anatase titania [I41/amd], Sn_Ti, charge +1, spin 1/2, about C2v symmetry, nucleus: Ti with 6 O at 1.81 to 2.13 Å, 2.13 Å from the atom with the most spin, mean of 2 alike
functional: r2SCAN on HSE06 geometries
e²qQ/h of ⁴⁷Ti: 27.1 MHz
spin-up minus spin-down electron count in the atom's Voronoi cell: -0.021 electrons